Ag2AsTeS4 (P1) by r²SCAN+rVV10 => resistivity × MFP, worst axis 428 ×10⁻¹⁶ Ω m²
FeIr2 (Cmcm) by r²SCAN => resistivity × MFP, worst axis 14.6 ×10⁻¹⁶ Ω m²
SrNiPt2Ga4 (R-3m) by r²SCAN => resistivity × MFP, worst axis 51.9 ×10⁻¹⁶ Ω m²
AgNiTe (P4/nmm) by r²SCAN => resistivity × MFP, worst axis 18.5 ×10⁻¹⁶ Ω m²
BaAu2ZnIn (I-4m2) by r²SCAN => resistivity × MFP, worst axis 24.8 ×10⁻¹⁶ Ω m²
Ba4SbI3 (P2/c) by r²SCAN+rVV10 => resistivity × MFP, worst axis 35.3 ×10⁻¹⁶ Ω m²
La3Cu4P4 (Immm) by r²SCAN => resistivity × MFP, worst axis 39.4 ×10⁻¹⁶ Ω m²
Ti4NiIr (P4/mmm) by r²SCAN => resistivity × MFP, worst axis 25.5 ×10⁻¹⁶ Ω m²